{"compound": "trigonal InGa₅Bi₆", "space_group": "P3m1", "system": "at p = 2 GPa", "method": "GGA-PBEsol", "remark": "doubtful: differences from other cells or methods may come from unequal k-meshes, smearings or other settings", "lowest q = 0 optical phonon frequency ν_opt (minus sign if imaginary) [cm^-1]": 16.58}
{"compound": "rhombohedral MnZnSn₂O₆", "space_group": "R3", "method": "r²SCAN", "lowest q = 0 optical phonon frequency ν_opt (minus sign if imaginary) [cm^-1]": 121.8}
{"compound": "theta-Al₂O₃", "method": "GGA-PBEsol", "lowest q = 0 optical phonon frequency ν_opt (minus sign if imaginary) [cm^-1]": 187.4, "κ_l,avg (300 K) [W/(m K)]": 34.97, "directionally averaged lattice thermal conductivity at 300 K without isotope scattering [W/(m K)]": 35.02, "experiment": "Al2O3 (corundum (sapphire), R-3c): thermal conductivity = 36 W/(m K) (298 K)"}
{"compound": "hexagonal Ti₂ZnN", "space_group": "P6₃/mmc", "method": "HSE06", "lowest q = 0 optical phonon frequency ν_opt (minus sign if imaginary) [cm^-1]": 86.45}